We ran DFT (PBEsol) on a neutral Co antisite on the In site in CoInF6 in R-3 (supercell of 32 atoms) and found that its mean density of states in a window of roughly ±0.4 eV centred on EF is 0.596 states/eV per atom, its near-EF spin polarization is -81.47 %, its total magnetic moment per cell is 19.6 μ_B and its maximum spin magnetic moment on a single atom is 3.090 μ_B.